formula	system	method	remark	binding energy (positive if bound) relative to interstitial H 6.2 Å into the orthorhombic Hf0.5Zr0.5O2 (Fermi level at the VBM of orthorhombic Hf0.5Zr0.5O2) [eV]
an O vacancy with added H near the interface of orthorhombic Hf0.5Zr0.5O2(100) on amorphous SiO2	5.9 Å into the orthorhombic Hf0.5Zr0.5O2 from interface 1	HSE	one site in one model; the passivant doesn't stay bonded at the defect; a nearby site is lower; a lower state of another sort isn't counted; its depth differs with its charge; not checked against measurements	-0.18